{"compound": "magnesium platinum hydride (MgPtH)", "space_group": "P4/mmm", "method": "r²SCAN", "magnetization M [Bohr magnetons per atom]": 0.00}